Q: What does DFT-PBE give for Al2PBi [R-3m] (+1.2% biaxial strain in the (0001) plane) (remark: doubtful: it includes the strain energy of another functional's geometry)?
A: The strain energy per atom is -1.086 meV/atom.

Q: What does DFT-r2SCAN give for Au₃Cu₅Sb₈ [P3̄m1] (-2% biaxial strain parallel to (0001))?
A: The electronic DOS in a window of about ±0.4 eV centered on the Fermi energy is 0.415 states/eV per atom, the strain energy per atom is 7.400 meV/atom and the half-trace of the in-plane stress tensor (compression negative) is -2.869 GPa.

Q: What does GLLB-SC give for rhombohedral CsGeBr3 [R3m] (+1% biaxial strain in the (0001) plane)?
A: The computed minimum direct energy gap is 2.583 eV.

Q: What does MACE-MPA-0 (machine-learned potential) give for PtPdNi₂Ge₄ [Pm]?
A: The lowest optical phonon frequency at Γ (imaginary shown as negative) is 66.41 1/cm.